Computed values

PBEsol ΔSCF on r2SCAN+rVV10 geometries predicts that an O atom (bonded to C and Ti) of intact adsorbed Ti(OMe)4 on hydroxylated monoclinic HfO2(-111), with 2.3 terminal OH and 2.3 bridging OH per nm² (coverage 0.76 per nm²) (remark: its lab check passed, but had no case like this; a bond of the surface opens) has an O 1s BE (vs. E_vac of the adsorbate-free surface, one-point calibration to experiment) of 537.58 eV and a ΔBE(O 1s) vs. the substrate peak of 2.23 eV.